DFT results

HSE06 predicts that BaIn$_2$S$_2$Se$_2$ (Cccm, orthorhombic) has a calculated widest gap near the Fermi level of 2.997 eV and a calculated gap between filled and empty levels of 2.997 eV.
SG4 gives ordered Sn$_{0.125}$Si$_{0.875}$C (Fmm2, orthorhombic) a calculated widest gap near the Fermi level of 1.127 eV and a calculated gap between filled and empty levels of 1.127 eV.